rev-vdW-DF2 run on Ag2F5 [C2/c] (remark: doubtful: it includes the strain energy of another functional's geometry) finished: formation energy from the elements = -1.06 eV atom⁻¹
PBEsol run on TiRuP [P-62m] finished: electronic density of states near the Fermi level (within about 0.2 eV) = 0.750 states/eV per atom